DFT results

We ran HSE06 on F on O's site in amorphous InGaZnO4 of low density (4.75 g/cm³) (at an O site originally bonded to Ga at 1.84 Å, Ga at 2.02 Å, In at 2.25 Å, Zn at 2.35 Å, Fermi level at the conduction band minimum, against ½F2 and ½O2) (remark: a learned potential made the glass; not checked against measurements; one site in one model) and found that its E_form, charge state +1 is -0.61 eV.
When a neutral Tc atom interacting with a neutral Ba atom in vacuum (lowest electronic state found, head-on collision, vs. center-of-mass energy) is calculated with scalar-relativistic ωB97M-V (remark: not checked against measurements), the r_min(E = 1000 eV) is 0.715 Å and the r_min(E = 3000 eV) is 0.516 Å.
When an unsupported (100) nanosheet comprising 8 cationic layers of t-HfO2 (P42/nmc) (indices w.r.t. 3.6×3.6×5.2 Å cell, 2×1 in-plane repeat, clean) is calculated with r2SCAN on r2SCAN+rVV10 geometries (remark: not checked against measurements; the film left that phase as it relaxed, and what it became depends on the search), the surface excess energy per unit area relative to the parent crystal, averaged over both sides is 1.344 J/m^2, the energy with respect to the bulk monoclinic (P21/c) phase is 533.2 meV per cation and the magnitude of the vacuum-level offset between the two faces is 0.00 eV.
When the B–H complex (B_Si–H_i) in Si2N2O in Cmc21 (charge +1, spin 1/2, about C1 symmetry, nucleus: H with 1 N at 1.03 Å, part of the defect, 3.07 Å from the atom with the most spin) is calculated with r2SCAN on HSE06 geometries, the ¹H isotropic hyperfine coupling constant is 0.20 MHz, the axial component b of the ¹H hyperfine tensor (with A∥ = a + 2b) is 1.63 MHz and the net unpaired spin inside the atomic Voronoi polyhedron is 0.000 electrons.
We ran RPBE-D3//r2SCAN+rVV10 on SiMe3(OEt) adsorbed on amorphous SiO2 with 4.1 OH per nm² (coverage 0.69 per nm², intact) (remark: the same calculation in r2SCAN+rVV10 missed its lab check; one small patch, and a learned potential made the glass; the surface is metastable, as it has a lower form) and found that its adsorbate binding energy Eb (more negative = stronger binding) is -1.02 eV.
When gaseous GeMeI2⁻ (singlet, anion of: diiodo(methyl)germanium) is calculated with ωB97X-D3(BJ), the distance between Ge and C is 2.012 Å, the center-to-ligand Ge-I separation is 2.673 Å, the C–Ge–I interatomic angle is 94 degrees and the angle I-Ge-I is 99 degrees.
When substitutional Si at the Ni site 0.7 Å below the surface of Si-terminated NiSi2(111) is calculated with r2SCAN+rVV10 on rescaled rev-vdW-DF2 geometries (remark: the same calculation in rev-vdW-DF2 missed its lab check on pure metals), the Si-for-Ni substitutional energy E_subst (reference states: pure solid Si, pure ferromagnetic solid Ni) is 2.46 eV and the energy of the impurity at this site relative to the same kind of site 3.8 Å deep (negative means more stable here) is -1.02 eV.
When a neutral In atom interacting with a neutral Te atom in vacuum (state: lowest found, energy reference: free atoms) is calculated with scalar-relativistic CCSD(T) (remark: not checked against measurements; less sure, as one determinant describes the pair poorly), the interaction energy at a separation of 0.8 Å is 731.6 eV.
When oxygen vacancy near the interface of silicon (111) with SiO2 (a-SiO2 side, 3.8 Å from interface 2, site with 2 Si nearest neighbors) is calculated with HISS (remark: one site in one model; shallow levels aren't counted), the stable charge state throughout the Si band gap is 0.00 e.
We ran HSE06 on Pd substituting for Al (Pd_Al) in α-Al2O3 (N↑ − N↓ equivalent to 1 μB at q = -2 and 0 μB at q = -3) and found that its offset ΔQ of the potential energy curve minima for charge states -2 and -3 is 6.42 amu^½ Å and its largest single-atom relaxation between charge states -2 and -3 is 0.59 Å.
We ran RPBE ΔSCF on r2SCAN+rVV10 geometries on a C atom (in C2H6ClSi; bonded to 3 H and Si; one of 2 alike) of reacted SiMe2Cl2 (split into C2H6ClSi (on Rh) and Cl (on Rh)) on clean Rh(111) (surface concentration Γ = 1.01 nm⁻²) (remark: its lab check passed, but had no case like this; other products may be lower) and found that its C 1s BE (vs. EF, one-point calibration to experiment) is 283.60 eV.
When the oxidation by aqueous H2O2 of the Si-Si bond at a (100)-like Si(OH)2-Si edge site of the H-terminated Si10 cage model of silicon (1 M etchant, +3 explicit H2O, multi-step oxidation) is calculated with LC-ωPBE-D3(BJ)/SMD//B3LYP-D4 (remark: this method missed its lab check; in ωB97M-V/SMD it lies below a neighboring minimum, so is no barrier from that side), the Gibbs free energy of the first transition state (Si-O bond formation and H transfer) relative to the separated reactants at 25 °C is 72.8 kJ/mol.